With PBEsol, we obtain for N₂TaY (Pnma, no. 62) a net magnetic moment of 0.00 μB/atom.

Calculations on O₂₄OsSn₁₁ (Pmmm, no. 47) with r²SCAN yield a volume of 12.0 Å³/atom.

With r2SCAN+rVV10, we obtain for the (130) face of Sb₂Se₅Te (Cmcm, no. 63) a surface energy of 0.18 J/m2.

Calculations on the (010) face of AlBa₂Si (Amm2, no. 38) with r²SCAN yield an adsorption energy of whole NH3 in r2SCAN of -0.77 eV.